According to PBEsol on HSE06 geometries, Cl_{C}-Si_{C} in 4H-SiC in P63mc, hexagonal (4H polytype, charge +2, spin 1/2, on the hexagonal site of C and the quasi-cubic site of C, about Cs symmetry, nucleus: Cl with 4 Si at 2.23 to 2.54 Å, part of the defect, 2.54 Å from the atom with the most spin) has a quadrupole coupling eQVzz/h of ³⁵Cl of 8.64 MHz and a net spin on the atom (in its Voronoi cell) of 0.020 electrons.
According to PBEsol on HSE06 geometries, Cl_{O}-Si_{Al} in α-Al2O3 in R-3c, rhombohedral (charge +1, spin 1/2, about C1 symmetry, nucleus: Cl with 3 Al at 2.12 to 2.23 Å and 1 Si at 2.38 Å, part of the defect, 2.38 Å from the atom with the most spin) (remark: this charge is never the stable one; the sign means little, as η is near 1) has a quadrupole coupling eQVzz/h of ³⁵Cl of 13.6 MHz.